First-principles data

Within r²SCAN, Ba3As(11-20) surface in R-3m (4.6 Å film) is found to have a mean nearest-neighbour distance of 3.485 Å, a z_max − z_min of the slab's atomic positions of 2.511 Å and a shortest nearest-neighbor distance of 3.047 Å.
Within GGA-PBEsol, Ta6NbCo6(10-11) surface in R-3m (4.2 Å film) is found to have a mean nearest-neighbour distance of 2.440 Å, a z_max − z_min of the slab's atomic positions of 3.435 Å and a shortest nearest-neighbor distance of 2.361 Å.
Within HSE, the (110) surface of PbHfO3 (lead hafnate) in C2/m (7.5 Å film) is found to have a mean nearest-neighbour distance of 2.067 Å, a z_max − z_min of the slab's atomic positions of 6.468 Å and a shortest nearest-neighbor distance of 1.961 Å.
Within r²SCAN, LaNi2GeN(100) surface in Cmcm (3.7 Å film) is found to have a mean nearest-neighbour distance of 2.002 Å, a z_max − z_min of the slab's atomic positions of 2.361 Å and a shortest nearest-neighbor distance of 1.794 Å.
Within r²SCAN, the (110) surface of MgSc2Ni in P4/mmm (9.0 Å film) is found to have a mean nearest-neighbour distance of 2.682 Å, a z_max − z_min of the slab's atomic positions of 6.873 Å and a shortest nearest-neighbor distance of 2.492 Å.
Within GGA-PBEsol, the (10-10) surface of delafossite YCuO2 in R-3m (5.1 Å film) is found to have a mean nearest-neighbour distance of 1.926 Å, a z_max − z_min of the slab's atomic positions of 5.979 Å and a shortest nearest-neighbor distance of 1.789 Å.
The (100) surface of Ga3NPAs in Imm2 (3.7 Å film) was studied in HSE, where its mean nearest-neighbour distance equals 2.104 Å, its z_max − z_min of the slab's atomic positions equals 4.027 Å and its shortest nearest-neighbor distance equals 1.844 Å.
Within r²SCAN, LaRh2Zn5(010) surface in Immm (3.7 Å film) is found to have a mean nearest-neighbour distance of 2.581 Å, a z_max − z_min of the slab's atomic positions of 2.541 Å and a shortest nearest-neighbor distance of 2.521 Å.